First-principles data

r2SCAN meta-GGA gives Cs2SeS2 in Cmc2_1, #36 a volume per atom of 35.8 Å³ per atom.

DFT (PBEsol) predicts that V4Mo4Cr in I4/mmm, #139 has a formation energy of -0.09 eV/atom.

DFT (PBEsol) predicts that a PbO(100) slab in P2_12_12_1, #19 (7.9-Å-thick slab) has an E_vac − E_VBM of 4.28 eV.

DFT (PBEsol) predicts that BaCuMnSe3 in Cmcm has a bulk modulus K of 56 GPa.

rMS-RPBEl predicts that La3In2 in Immm, #71 (remark: doubtful: it includes the strain energy of another functional's geometry) has a formation energy of -0.48 eV/atom.

r2SCAN+D3(BJ) predicts that ordered PtS0.75Se0.75Te0.5 in Cm, #8 has a unit cell dimension a of 21.79 Å, a b of 3.737 Å, a cell parameter along the c axis of 6.463 Å, a density ρ of 9.018 g cm⁻³, a mean nearest-neighbour (NN) spacing of 2.493 Å and a lattice angle β of the conventional cell of 106.7 degrees.

DFT (PBEsol) predicts that neutral interstitial He (He_i) in UIrSi in Pnma, #62 (supercell size: 24 atoms) (remark: doubtful: the result may have an error that comes from the set-up or the analysis) has a highest spin moment of any atom of 1.130 Bohr magnetons.

DFT (PBEsol) predicts that a neutral missing Nb atom (VNb) (site 1 of 2) in ordered Hf0.5Ti0.5NbO4 in Pm, #6 (supercell size: 24 atoms) has a density of electronic states g(E) within roughly 0.4 eV on either side of the Fermi level of 0.668 states/eV per atom.

PET-OMAD-S (machine-learned potential) gives a SnHgS2(11-20) slab in P-3m1, #164 (10.9-Å-thick slab) a γ_surf of 0.35 J m-2.

DFT (PBEsol) predicts that a Pd2Au5Ag2(001) slab in C2/m, #12 (8.1-Å-thick slab) has a γ_surf of 1.35 J m-2.

r2SCAN meta-GGA gives ordered Y2Hf0.5Zr0.5As2.5P0.5 in Cm, #8 a density of electronic states g(E) within roughly 0.4 eV on either side of the Fermi level of 0.276 states/eV per atom and an enthalpy of mixing ΔH_mix from the Cm end members Y4Hf2As5P and Y4Zr2As5P of -0.170 meV atom⁻¹.

HSE06+D3(BJ) gives a neutral missing I atom (Va_I) in ZrVI6 in P-31m, #162 (supercell size: 24 atoms) (remark: not the ground state) a calculated largest gap near EF of 0.929 eV, a calculated E_gap (HOMO-LUMO) of 0.585 eV, a net magnetic moment of the simulation cell (spin only) of 8 Bohr magnetons and a highest spin moment of any atom of 2.692 Bohr magnetons.

PBEsol+DMFT predicts that Y3Ir2NiAl3 in P-62m, #189 has a largest persistent d-electron local moment in the paramagnet of 0.040 Bohr magnetons, a max. d-shell μ_inst of 0.998 Bohr magnetons and a QP mass enhancement of 1.026.

r2SCAN+rVV10 gives a neutral Nb vacancy in Ca2CrNbO6 in P21/c (40-atom cell) (remark: not the ground state) a net magnetic moment of the simulation cell (spin only) of 7 Bohr magnetons and a highest spin moment of any atom of 1.704 Bohr magnetons.

DFT (PBEsol) predicts that a substitutional Co impurity at the In site (CoIn) in zinc-blende InP in F-43m, #216 (site fraction 1/16) has a highest spin moment of any atom of 1.276 Bohr magnetons.

HSE06 hybrid DFT gives Po substituting for S in In2S2Se in I41md (1 in 16) a unit cell dimension a of 7.471 Å, a cell parameter along the c axis of 11.59 Å, an average bond length at the dopant site (3 nearest neighbors) of 2.883 Å and a ΔV/V (per-atom volumes) of 1.913 %.